Calculated properties

Task: estimate the TPSS result for Mg₂O₃V (space group Immm) (+2% uniaxial strain along [010]).
Answer: maximum local spin moment 2.384 μ_B

Task: estimate the PBEsol result for Ba₂H₃In₃Si₃Sr (space group R3).
Answer: volume 21.8 Å^3/atom

Task: estimate the AM05 result for Cu₂Ni₅Ru (space group P6̄m2) (at 10 GPa).
Answer: net magnetization 0.35 μB/atom

Q: What does PBEsol give for B₂Ta₃ (space group P4/mbm) (-3% biaxial strain in the (110) plane)?
A: The electronic DOS in a window of about ±0.2 eV centered on the Fermi energy is 0.270 states/eV per atom, the energy difference ΔE with respect to the unstrained lattice is 41.51 meV/atom and the mean in-plane normal stress in the tension-positive convention is -18.80 GPa.